Calculated properties

compound & space group & method & mean bond length at the Bi site for 2-fold coordination [Å] & mean bond length at the Sb site for 2-fold coordination [Å] \\
\hline
barium zinc bismuth antimonide (Ba4Zn2Bi3Sb) & Cm & DFT (PBE) & 2.896 & 2.806 \\